Computed values

MnSc2CrO7 (C2/m) was studied in r2SCAN, where its ΔEf equals -2.87 eV per atom.

δ′-LiAl3 (Pm-3m) was studied in r2SCAN, where its total magnetic moment per atom equals 0.00 μ_B/atom.

monoclinic CuF4Tl2 (P21/c, monoclinic) was studied in r2SCAN, where its D_calc equals 7.41 g/cm^3 and its E_hull (compound itself excluded from the hull) equals 20 meV per atom.

SrMn7O12 (Im-3) was studied in r2SCAN, where its maximum on-site magnetic moment equals 3.37 Bohr magnetons, its μ_0M_s equals 1.56 T and its absolute value of the spin polarization at EF equals 100 %.

triclinic Br7GaGe2 (P-1, triclinic) was studied in r2SCAN+D4, where its average volume per atom equals 32.6 Å^3/atom.

Rb2AgFeCl6 (R3m) was studied in r2SCAN+U+rVV10 (remark: the magnetic order is undecided), where its maximum on-site magnetic moment equals 4.02 Bohr magnetons, its μ_0M_s equals 0.05 T and its absolute value of the spin polarization at EF equals 100 %.

hexagonal NaPt2Zn3 (P6/mmm, hexagonal) was studied in r2SCAN, where its calculated energy band gap equals 0.00 eV.

Within r2SCAN, Ra2BaTeO6 (R-3) is found to have a D_calc of 7.66 g/cm^3 and a cohesive energy Ec of 4.86 eV per atom.

Within r2SCAN+rVV10, trigonal Li2MnO6Te (P-31c, trigonal) is found to have a bulk modulus of 100 GPa.

Within r2SCAN+U, orthorhombic sodium ferrite (Cmc21, orthorhombic) is found to have a D_calc of 3.61 g/cm^3. In experiments on NaFeO2 (phase not stated), the density is 4.05 g/cm³.

Within r2SCAN, ScRuSi (Pnma) is found to have a bulk modulus of 162 GPa.

Within HSE06, Tl3TaO4 (Imm2) is found to have a total magnetic moment per atom of 0.00 μ_B/atom.